Crystal, Space group, Functional, Remark, Result
hexagonal Hf₄ZnC₂As, No. 187, r2SCAN, -, Vzz at the Zn nucleus -12.0 ×10²¹ V/m²; Zn quadrupolar asymmetry parameter ηQ 0.00; magnitude of e²qQ/h at the Zn site 35.5 MHz; maximum zinc nuclear quadrupole resonance (NQR) frequency 10.7 MHz; Vzz at the C nucleus 0.12 ×10²¹ V/m²; C quadrupolar asymmetry parameter ηQ 0.00
tetragonal SrIrPdGa₂, No. 129, r2SCAN, -, ωp 4.32 eV; Fermi-surface rms average of vF 5.27 ×10⁵ m/s; ρ0 × λ 14.6 ×10⁻¹⁶ Ω m²; minimum unscreened plasma frequency 3.56 eV; Drude plasma energy (maximum over directions) 4.65 eV; figure of merit ρλ along the optimal transport axis 12.4 ×10⁻¹⁶ Ω m²
monoclinic Ga₂TeSe₂, No. 9, r2SCAN+rVV10, -, electron band mass 0.31 m₀
tetragonal Sr₄ScV₃O₁₂, No. 139, r2SCAN+U, -, bulk-to-shear modulus ratio 1.62; P-wave velocity VP 7.88 km/s; vt 4.59 km/s; mean sound velocity vm 5.09 km/s; Debye temp. 664 K; theoretical minimum κL 1.8 W/(m K)
triclinic Ag₂PdAuBr₆, No. 1, r2SCAN+rVV10, -, electron effective mass at 7° from [011̄] 5.6 m₀; effective electron mass at 22° to the a* axis 10 m₀; [111]-direction electron mass 16 m₀
orthorhombic Mg₃IrPt₂, No. 65, r2SCAN, -, Im ε_inter at ħω = 3 eV 9.0; Im ε_inter at ħω = 5 eV 5.5
tetragonal Y₅Au₄Al, No. 123, r2SCAN, -, Im ε_inter at ħω = 0.5 eV 84; Im ε_inter at ħω = 0.75 eV 58; Im ε_inter at ħω = 1 eV 27; Im ε_inter at ħω = 1.25 eV 16; Im ε_inter at ħω = 1.5 eV 15; Im ε_inter at ħω = 2 eV 12
monoclinic Li₃Ba₂TaN₄, No. 15, r2SCAN, -, valence-band separation Ev1 − Ev2 0.00 eV
tetragonal NdFe₂Ge₂, No. 139, r2SCAN, "metallic, and in good metals electrons carry most of the heat", bulk-to-shear modulus ratio 1.95; P-wave velocity VP 4.87 km/s; vt 2.69 km/s; mean sound velocity vm 2.99 km/s; Debye temp. 343 K; theoretical minimum κL 0.84 W/(m K)
Er2Zn(SO4)2(TeO3)2, P-1, r2SCAN, -, elastic shear modulus 33.6 GPa; elastic modulus (E) 83.3 GPa; Poisson ratio 0.24; ρ_calc 5.59 g/cc; bulk modulus under hydrostatic loading 50.7 GPa; A^U 1.1
monoclinic Rb₂AgYCl₆, No. 14, r2SCAN+rVV10, -, E_hull 10 meV/atom; atomisation energy per atom 3.89 eV atom⁻¹; ρ_calc 3.37 g/cc
monoclinic C₉H₇AgBF₄N₇, No. 11, r2SCAN+rVV10, -, "first-order pressure coefficient of the electronic gap -52.3 meV/GPa; theoretical volume deformation potential of the band gap aV 1.03 eV; theoretical direct band gap deformation potential ∂Eg,dir/∂ln V 1.05 eV; bulk modulus under hydrostatic loading 19.8 GPa"
orthorhombic Ca₄AuGa₃, No. 25, r2SCAN, -, bulk modulus 42 GPa
rhombohedral Sc₈CP₃Te₄, No. 166, r2SCAN, -, σ_abs/V for a small spherical nanoparticle in water at λ = 400–700 nm 10 μm²/μm³; σ_abs/V for a small spherical nanoparticle in water at λ = 700–1350 nm 6.9 μm²/μm³
monoclinic Mo₄Mn₂Zn₃C₃, No. 15, r2SCAN, -, Mo 4d orbital occupancy per atom 5.3; barycentre of the filled part of the Mo 4d band referenced to the Fermi energy -3.45 eV; Mn 3d orbital occupancy per atom 5.6; barycentre of the filled part of the Mn 3d band referenced to the Fermi energy -2.85 eV; Zn 3d orbital occupancy per atom 10; barycentre of the filled part of the Zn 3d band referenced to the Fermi energy -7.23 eV
orthorhombic Ba₂AgSi₃, No. 69, r2SCAN, -, DOS at EF 0.17 per eV per atom
monoclinic GeNb₂Se₄, No. 14, r2SCAN+rVV10, -, Ge 4s orbital occupancy per atom 1.4; DOS-weighted average of E − E_VBM over occupied Ge 4s states -9.40 eV; Ge 4p orbital occupancy per atom 2.5; Nb 4d orbital occupancy per atom 4.2; DOS-weighted average of E − E_VBM over occupied Nb 4d states -3.22 eV; Se 4p orbital occupancy per atom 4.3
orthorhombic Sr₂MgSb₂, No. 36, r2SCAN+rVV10, -, electron band mass 0.32 m₀
hexagonal CaAuP, No. 194, r2SCAN, -, Im ε_inter at ħω = 0.5 eV 12; Im ε_inter at ħω = 0.75 eV 12; Im ε_inter at ħω = 1 eV 7.2; Im ε_inter at ħω = 1.25 eV 5.8; Im ε_inter at ħω = 1.5 eV 5.0; Im ε_inter at ħω = 2 eV 18
BaPdZnAl, R3m, r2SCAN, -, Im ε_inter at ħω = 3 eV 4.1; Im ε_inter at ħω = 5 eV 4.8
monoclinic Hf₆Ni₂N, No. 12, r2SCAN, -, ωp 2.68 eV; Fermi-surface rms average of vF 2.55 ×10⁵ m/s; ρ0 × λ 19.6 ×10⁻¹⁶ Ω m²; minimum unscreened plasma frequency 1.86 eV; Drude plasma energy (maximum over directions) 3.54 eV; figure of merit ρλ along the optimal transport axis 12.2 ×10⁻¹⁶ Ω m²
monoclinic K₃CeU₂Se₆, No. 12, r2SCAN+rVV10, -, electron density-of-states effective mass 0.75 m₀; conduction band effective density of states Nc at room temperature 1.6e+19 cm^-3; separation between the lowest conduction band and the next one of the same spin 0.22 eV; ΔE from CBM to opposite-spin CBM 0.39 eV; valence-band hole effective mass 3.4 m₀; hole density-of-states effective mass 6.6 m₀
La4Te3, I-43d, r2SCAN+rVV10, -, "CIE 1976 lightness 73; CIE 1976 a* coordinate 16; CIELAB b* (+ yellow, − blue) 37; chroma C* 40"
tetragonal CrRuZn, No. 107, r2SCAN, -, real part of the dielectric function at 633 nm 14; imaginary dielectric function ε2(633 nm) 34
orthorhombic Ba₃AgGa₄, No. 59, r2SCAN, -, Fermi-level DOS projected onto Ba 5d orbitals (per eV per Ba atom) 0.23; Fermi-level DOS projected onto Ag 4d orbitals (per eV per Ag atom) 0.050; Fermi-level DOS projected onto Ga 4s orbitals (per eV per Ga atom) 0.034; Fermi-level DOS projected onto Ga 4p orbitals (per eV per Ga atom) 0.39
monoclinic CaTeF₆, No. 12, r2SCAN, -, average partial charge on calcium by Bader partitioning 1.72 e; average partial charge on tellurium by Bader partitioning 2.82 e; average partial charge on fluorine by Bader partitioning -0.76 e
orthorhombic Y₂PdCu₃, No. 69, r2SCAN, -, hyperbolic bandwidth 0.00 eV; absorptive part ε2 of the interband dielectric function averaged from 800 to 2500 nm 38
triclinic Rb₂NbS₃, No. 2, r2SCAN+rVV10, -, average partial charge on rubidium by Bader partitioning 0.83 e; average partial charge on niobium by Bader partitioning 1.69 e; average partial charge on sulfur by Bader partitioning -1.12 e
monoclinic Tl₂SrNpS₄, No. 10, r2SCAN+rVV10, -, absolute value of the spin moment μS at the Np site (SOC included) 2.79 Bohr magnetons
tetragonal Sr₂MgZn₃Sn₄, No. 115, r2SCAN, -, average atomic basin volume of strontium from Bader analysis 21.0 Å^3; average atomic basin volume of magnesium from Bader analysis 7.5 Å^3; average atomic basin volume of zinc from Bader analysis 20.3 Å^3; average atomic basin volume of tin from Bader analysis 35.2 Å^3
K2TlInCl4, P2/m, r2SCAN+rVV10, -, DOS-weighted average of E − E_VBM over occupied In 5s states -1.90 eV; In 5p orbital occupancy per atom 0.8; Cl 3p orbital occupancy per atom 5.6; DOS-weighted average of E − E_VBM over occupied Cl 3p states -2.21 eV
orthorhombic Na₅AsS₄Cl₂, No. 38, r2SCAN+rVV10, -, magnitude of e²qQ/h at the Cl site 3.38 MHz; maximum chlorine nuclear quadrupole resonance (NQR) frequency 1.91 MHz